GFN1-xTB (tight binding) predicts that Sn2Si3Ge3 (Cm) has a longitudinal sound speed in the polycrystalline material of 4.886 km/s, a vt (polycrystal) of 2.528 km/s and an elastic Debye temperature θD of 287.8 K. PBEsol predicts that Pt2SnSiS2 (P2_1) has a longitudinal sound speed in the polycrystalline material of 5.054 km/s, a vt (polycrystal) of 2.767 km/s and an elastic Debye temperature θD of 353.5 K. PBEsol predicts that the strontium calcium magnesium nitride Sr2CaMg6N6 (P-31m) has a longitudinal sound speed in the polycrystalline material of 7.556 km/s, a vt (polycrystal) of 4.603 km/s and an elastic Debye temperature θD of 630.0 K. PBEsol gives the yttrium scandium indium selenide Y2ScIn3Se6 (C2/m) (remark: doubtful: it relaxed to a cell whose proportions differ from the given one's by over 8%) a longitudinal sound speed in the polycrystalline material of 3.784 km/s, a vt (polycrystal) of 2.177 km/s and an elastic Debye temperature θD of 242.5 K. MACE-MPA-0 (machine-learned potential) gives the Ta-Nb-Cr compound TaNbCr4 (F-43m) a longitudinal sound speed in the polycrystalline material of 5.681 km/s, a vt (polycrystal) of 2.765 km/s and an elastic Debye temperature θD of 383.9 K. PET-OMat-S (machine-learned potential) predicts that double perovskite Ba2MgTeO6 has a longitudinal sound speed in the polycrystalline material of 5.686 km/s, a vt (polycrystal) of 3.313 km/s and an elastic Debye temperature θD of 454.1 K. PBEsol predicts that the tungsten iridium oxide WIrO4 (Cmmm) has a longitudinal sound speed in the polycrystalline material of 6.108 km/s, a vt (polycrystal) of 2.894 km/s and an elastic Debye temperature θD of 437.2 K. PET-OMAD-S (machine-learned potential) gives Ba3GeN (Pm-3m) a longitudinal sound speed in the polycrystalline material of 3.287 km/s, a vt (polycrystal) of 1.792 km/s and an elastic Debye temperature θD of 188.0 K.